Computed values

GeSc2TiO6 (R3)
functional: DFT-LDA
formation energy: -3.21 eV/atom

Sn2GeSe6, sheet
functional: DFT (PBEsol)
formation energy: -0.26 eV/atom

trigonal InGaN2 (P3m1)
functional: DFT (PBEsol)
formation energy: -0.25 eV/atom

Mg4Sn3SiN8 (P3m1)
functional: r2SCAN meta-GGA
formation energy: -0.53 eV/atom

cubic LaAg2 (Fd-3m)
functional: PET-OMAD-S (machine-learned potential)
formation energy: -0.27 eV/atom

orthorhombic Na6ZnSe2S2 (Cmc2_1)
functional: DFT-LDA
remark: doubtful: it includes the strain energy of another functional's geometry
formation energy: -1.07 eV/atom

trigonal GaAl2AsSb2 (P3m1)
functional: DFT (PBEsol)
remark: doubtful: it includes the strain energy of another functional's geometry
formation energy: -0.19 eV/atom

trigonal HfSbCl (P3m1)
functional: rSCAN
remark: doubtful: it includes the strain energy of another functional's geometry
formation energy: -0.92 eV/atom

TaNb4N5 (I4/m)
functional: DFT (PBE)
remark: doubtful: it includes the strain energy of another functional's geometry
formation energy: -1.01 eV/atom

trigonal AlB5P5N (P31m)
functional: DFT (PBE)
formation energy: -0.30 eV/atom

beta-Sn3N4 (P63/m)
functional: r2SCAN meta-GGA
remark: doubtful: it includes the strain energy of another functional's geometry
formation energy: 0.15 eV/atom

La2HfTiO7 (Imma)
functional: r2SCAN meta-GGA
remark: doubtful: it includes the strain energy of another functional's geometry
formation energy: -3.79 eV/atom

trigonal LiCuCl2 (P3m1)
functional: PBE+D3
remark: doubtful: it includes the strain energy of another functional's geometry
formation energy: -1.19 eV/atom

monoclinic Sb4SeTe5 (P2/m), isolated sheet, 1 layer thick
functional: PBE+D3(BJ)
formation energy: -0.07 eV/atom

rhombohedral Zn2SnSiO6 (R3)
functional: r2SCAN meta-GGA
formation energy: -2.04 eV/atom

rhombohedral V2MnCoSb2 (R3m)
functional: PET-OMat-S (machine-learned potential)
formation energy: -0.16 eV/atom

trigonal WTeMoO9 (P3m1)
functional: DFT (PBEsol)
formation energy: -1.67 eV/atom

trigonal BaSi2 (P-3m1)
functional: DFT (PBE)
formation energy: -0.35 eV/atom
measured: BaSi2 (Pnma): formation enthalpy = -36.6 kcal/mol (298 K)

trigonal NbWCN (P3m1)
functional: r2SCAN meta-GGA
formation energy: -0.69 eV/atom

GeSb2STe3 (R3m), sheet, 1 layer
functional: DFT-LDA
formation energy: -0.10 eV/atom

monoclinic HfGeSi4N8 (Pm)
functional: DFT (PBEsol)
formation energy: -0.97 eV/atom

tetragonal Rb2HfI2Cl4 (I4/mmm)
functional: r2SCAN+D3(BJ)-ATM
remark: doubtful: it includes the strain energy of another functional's geometry
formation energy: -2.09 eV/atom

hexagonal ZrGe (P6_3/mmc)
functional: PET-OMat-S (machine-learned potential)
formation energy: -0.59 eV/atom

Nb6C2N (P312)
functional: DFT (PBEsol)
formation energy: -0.76 eV/atom

orthorhombic CoPt2Si6 (Immm)
functional: DFT (PBE)
remark: doubtful: it includes the strain energy of another functional's geometry
formation energy: -0.47 eV/atom

rhombohedral Au2InSnSb2 (R3m)
functional: DFT (PBE)
formation energy: -0.07 eV/atom

orthorhombic CoNiB2 (Amm2)
functional: DFT (PBE)
formation energy: -0.31 eV/atom

WMo2 (I4/mmm)
functional: SevenNet-l3i5 (machine-learned potential)
formation energy: -0.04 eV/atom

Sr2Pd3Pt (R-3m)
functional: r2SCAN meta-GGA
formation energy: -0.74 eV/atom

Hf2TiSi3O12 (P2)
functional: DFT (PBE)
remark: doubtful: it includes the strain energy of another functional's geometry
formation energy: -2.91 eV/atom

cubic LiH (Fm-3m)
functional: DFT (PBE)
formation energy: -0.42 eV/atom
measured: formation enthalpy = -21.61 kcal/mol (rock-salt, 298 K)

tetragonal Cd2SSe (P4/mmm)
functional: DFT-LDA
formation energy: -0.51 eV/atom